DFT results

[ωB97M-V//PBE0-D3(BJ)] the gas-phase reaction Hf(NMe2)3(OEt) → Hf(NMe2)3 + OEt (remark: not checked against measurements): bond strength as the dissociation enthalpy at T = 298 K = 505.3 kJ mol⁻¹, reaction free energy at 298 K and 1 bar = 455 kJ mol⁻¹, reaction free energy at 500 K and 1 bar = 417 kJ mol⁻¹, reaction free energy at 700 K and 1 bar = 379 kJ mol⁻¹
[harmonic transition-state theory on rev-vdW-DF2] reaction of adsorbed MoO(NH3)Cl to form adsorbed MoO(HCl)(NH2) at the molybdenum/nitrogen-terminated (001) face of beta-phase Mo2N (remark: this method missed its lab check on barriers; only an estimate, as no saddle converged): base-10 logarithm of the forward reaction rate constant in s⁻¹ at 200 °C = -12.3, base-10 logarithm of the forward reaction rate constant in s⁻¹ at 300 °C = -7.6, base-10 logarithm of the forward reaction rate constant in s⁻¹ at 400 °C = -4.3, log10 of the reverse rate coefficient in s⁻¹ at 300 °C = 10.1
[DFT-PBEsol] α-cristobalite SiO2(101) slab bearing 4.9 single silanols (≡Si-OH) per square nanometer of surface, band of the symmetric Si-C stretch of CH3 bonded to Si (mixed with the Si-N stretch of N bonded to two C and Si; one mode per cell) at the reacting site after the step O-H* + SiMe2(NMe2)2 → O-SiMe2(NMe2)* + HNMe2, A_cell = 1.6 nm² (remark: not checked against measurements; the product may have lower forms; less sure, as it couples to atoms that were held): IR intensity per cell with the field normal to the surface = 3.9 km/mol
[DFT-HSE06] monoclinic HfO2 (P21/c), Ni on Hf's site, charge +1, spin 1/2, about C1 symmetry, nucleus: O with 1 Ni at 1.85 Å and 2 Hf at 2.10 to 2.14 Å, 2.55 Å from the atom with the most spin (remark: a lower, rearranged state exists; the ground state is unsure): ¹⁷O isotropic hyperfine coupling constant = -8.36 MHz, ¹⁷O anisotropic HFCC A_aniso (A∥ = A_iso + 2A_aniso) = -7.30 MHz, quadrupolar coupling constant χ of oxygen-17 = -8.35 MHz, ηQ = 0.14, integrated spin magnetization in the atom's Voronoi volume = 0.037 electrons, atomic s spin population ρs (PAW sphere) = 0.001 electrons
[r2SCAN on r2SCAN+rVV10 geometries] amorphous SiC:H dielectric whose H atomic fraction is 42% (represented by Si40C44H60), one Xe atom, in the limiting constriction of one cell, whose centre lies 1.04 Å from the nearest atom of the undistorted network, shortest contact 2.36 Å for Xe···H (remark: not checked against measurements; the glass is a bond-switching model; the top is approximate, as no saddle converged): activation energy of permeability (peak of the lowest-barrier path across the glass, gas-phase reference) = 4.77 eV, migration barrier from the lowest-energy site to the highest saddle point on the most favorable path through the glass = 3.66 eV
[ωB97M-V/C-PCM//B3LYP-D4] ethylenediamine-assisted hydrolysis of the Si–O bond in Si(OH)2F-OSiH3 (SiO2 cluster model) in aqueous solution, associative pathway, 3 additional explicit waters, etchant concentration 1 mol/L (remark: this method missed its lab check; the change with temperature is unreliable): log10 of the per-bond transition state theory rate in s⁻¹ at 80 °C in 1 M etchant = 5.8
[rev-vdW-DF2] reaction of Co(tmeda)Cl2* with Al(C2H5)2* to form Co(tmeda)Cl* and Al(C2H5)2Cl* on Al/Co-terminated CoAl(110), tmeda: tetramethylethylenediamine (remark: this method puts whole depositions too far uphill): energy of reaction with all species adsorbed separately = -0.65 eV
[G₀W₀@r2SCAN + r2SCAN relaxation energies] wurtzite ZnO, Ru_i (remark: a lower state may be missing; less sure for a partly filled d or f shell; an unsure finite-size correction; the host's gap may be too narrow; a doubtful quasiparticle; not converged with the cell's size; not checked against measurements): ε(+3/+2) − Ev = 1.36 eV
[LC-ωPBE-D3(BJ)/SMD//B3LYP-D4] the aqueous cleavage of the Si-N bond of Si(NHSiH3)F2-NHSiH3 (a cluster model of silicon nitride) by acid hydrolysis with H3O⁺, 3 further explicit waters, etchant at 1 mol/L, associative path (remark: this method missed its lab check; the change with temperature is unreliable; ωB97M-V's Si-N barriers are far below those from measured etch rates): log10 of the per-bond transition state theory rate in s⁻¹ at 80 °C in 1 M etchant = 2.2, log10 of the per-bond transition state theory rate in s⁻¹ at 160 °C in 1 M etchant = 2.6
[ωB97M(2) with measured sublimation enthalpies and rev-vdW-DF2's formation energy of the solid] Pt(PF3)4(g) + 1/2 Si2H6(g) → PtSi(s) + 4 PF3(g) + 3/2 H2(g) (remark: the same calculation in ωB97M-V missed its lab check): heat of reaction at 298 K (ΔH) = 0.33 eV
[HISS] vacant Ga site holding 3 added H near the interface between amorphous Al2O3 and the amorphous InGa3Zn2O8 beneath it, a-InGa3Zn2O8 side of interface 1, d = 2.2 Å (remark: one site in one model; shallow levels aren't counted; includes a wider rearrangement of the stack): most stable defect charge state with the Fermi energy at the amorphous InGa3Zn2O8 valence-band edge = 3 e, stable charge state with the Fermi level at the conduction band minimum of a-InGa3Zn2O8 = 0.00 e
[transition-state theory on r2SCAN+rVV10] bare WC(0001), ending in W, reaction Ru(EtCp)2 → C14H17Ru* + H* (by C-H scission; Ru(EtCp)2 = bis(ethylcyclopentadienyl)ruthenium), 0.88 nm² surface unit cell, gas-phase pressure of 10 Pa (remark: this method missed its lab check on sticking probabilities; crowded by its periodic images): log10 of the back-reaction rate constant in s⁻¹ at 250 °C = 3.0, log10 γ (γ = reaction probability per collision) at 250 °C = 0.0
[B2GP-PLYP-D3(BJ)//ωB97X-D3(BJ)] gas-phase ion-pair formation e⁻ + 1,3-C4H6 → C2H3⁺ + C2H3⁻ + e⁻, parent molecule: 1,3-butadiene (remark: not checked against measurements): thermochemical reaction threshold ΔE(0 K) = 12.90 eV
[HSE06-D3(BJ)//r2SCAN+rVV10] hydroxylated α-Al2O3(0001), with 15.3 bridging OH per nm², reaction O-H* + TiCl4 → O-TiCl3* + HCl (first ligand exchange), 1.37 nm² cell (remark: r2SCAN+rVV10 missed its lab check on barriers): reaction barrier starting from an intermediate, E_act = 0.67 eV, TS energy vs. separated reactants = -1.05 eV, activation energy of the reverse reaction starting from an intermediate = 0.73 eV, overall reaction barrier, maximum energy rise from any state to a subsequent state, including product desorption = 1.21 eV
[PBEsol on HSE06 geometries] c-Si, Te_Si-V_Si pair, charge -1, spin 1/2, about Cs symmetry, nucleus: Si with 4 Si at 2.36 to 2.41 Å, 2.41 Å from the atom with the most spin, mean of 2 alike: integrated spin magnetization in the atom's Voronoi volume = 0.048 electrons
[rev-vdW-DF2] adsorbed Si atom on W(110): q_Bader(ads) = -0.27 e, ΔΦ_ads at an area of 1.14 nm² per adsorbate = 0.01 eV, upper end of the adsorbate's harmonic vibrational spectrum = 329 cm^-1